At the ωB97M-V/SMD//B3LYP-D4 with no outer waters level, aqueous [Sn(C2H4NO2)(OH)4]⁻ (octahedral, singlet, ligand bound by 1 amine N and 1 carboxyl O; ligand, in any protonation state: glycinate) shows a Wiberg bond index (WBI) for Sn–O(carboxyl) of 0.35, a WBI(Sn–N_amine) of 0.35, a WBI_min(Sn–OH) of 0.55 and a largest Sn–O(hydroxo) Wiberg bond index of 0.57.